| crystal | case | theory | remark | reacting Al-Cl distance at the transition state (shorter of two) [Å] | longer of the two reacting Al-Cl distances at the TS [Å] | length of the reacting Al–Mo bond in the transition-state structure [Å] | length of the reacting Cl–Mo bond in the transition-state structure [Å] |
|---|---|---|---|---|---|---|---|
| bare Mo(110) slab | reaction AlCl3 → AlCl* + Cl* + Cl* at a full inhibitor layer of (dimethylamino)trimethylsilane (bound by SiMe3(NMe2) → SiC5H14N* + ½ H2; 2.0 per nm²), 1.54 nm² cell | r²SCAN+rVV10 | the inhibitors move aside, over an unknown barrier | 2.34 | 2.57 | 2.93 | 3.23 |